tetragonal AlMgGd₃Si₃O₁₀N₂ (I4₁/a, #88)
functional: HSE06
calculated smallest direct gap: 3.96 eV
calculated fundamental gap including spin–orbit effects: 3.95 eV

Zr36Ni11PbN12 (Pmm2)
functional: r²SCAN
cell volume per atom: 16.4 A^3/atom

rhombohedral Co₃MnVSi (R3m, #160), (022̄1) face
functional: r²SCAN
E_surf: 2.37 J/m²

AcWO4Cl (P21/c)
functional: r²SCAN
cell volume per atom: 17.1 A^3/atom